Calculated properties

diamond cubic Si (space group Fd-3m), Zn on Si's site next to interstitial Cu, charge +1, spin 1, about C3v symmetry, nucleus: Si with 4 Si at 2.35 Å, 3.83 Å from the atom with the most spin, mean of 3 alike by PBEsol on HSE06 geometries (remark: the ground state is unsure; probably depends on the cell's size) → Voronoi atomic spin population ρ 0.026 electrons